compound & system & method & remark & result \\
\hline
Ge(100)-2×1 with the dangling bond of every dimer atom saturated by one H & etch step (*Ge)GeI3 → *GeI + GeI2(g) (GeI2 leaving; once the site has reacted with 2 HI), in-plane cell area of 1.28 nm² & r2SCAN+rVV10 & this method missed its lab check on barriers; may include the relief of strain in an etched pit & activation energy of the reverse reaction starting from the adsorbed products 0.30 eV \\
Si(100)-(2×1), with one H on each dimer atom & etch step (*Si)2(*SiH)Si• + SF4(g) → (*Si)2(*SiH)SiF + SF3(g) (the dangling bond taking F from SF4), 1.18 nm² cell & HSE06-D3(BJ)//r2SCAN+rVV10 with a CCSD(T) cluster correction & this method missed its lab check on barriers; its electronic state is in doubt; semilocal DFT tends to lower or remove radicals' barriers & activation energy of the reverse reaction starting from the adsorbed products 2.03 eV \\
α-cristobalite SiO2(101) with 4.9 single silanols per nm² & reaction O-SiMe3* + Zr(NMe2)4 → O-Zr(NMe2)3* + SiMe3(NMe2) (inhibitor's displacement; following O-H* + SiMe3(NMe2) → O-SiMe3* + HNMe2; the grafted Si is bonded to one O of the surface), 1.63 nm² cell & RPBE//r2SCAN+rVV10 & not checked against measurements; a barrierless path may exist; other bonds change too; the saddle may be that of another motion & reverse reaction barrier relative to the adsorbed product state 2.39 eV \\
O vacancy in the near-interface region of the SiO$_{2}$/4H-SiC stack with polar interfaces, model 3 & 0.6 Å into the amorphous SiO2 from interface 2, the C face, (000-1), of 4H-SiC against SiO2, total charge +1, reaction: among the atoms of Si-H-C, a step that breaks C-H and Si-H and forms C-Si and O-H & HISS & one path at one site in one model; a more direct path may be much lower; the products have a lower arrangement; not checked against measurements & backward barrier 1.19 eV \\